Simulation summary

Compound  Space group  Functional  Remark  Bi₂OS₂–Sb₂OS₂ mixing energy (Cmc21 endmembers as reference) [meV/atom]
BiSb₃O₂S₄  Cm, No. 8  HSE06  doubtful: it includes the strain energy of another functional's geometry  3.196
Bi₃SbO₂S₄  Cm, No. 8  HSE06  doubtful: it includes the strain energy of another functional's geometry  -9.209